Computed values

[PBE] c-Si, (111) slab, H-passivated thin film, t = 9.5 Å: electron affinity = 3.7 eV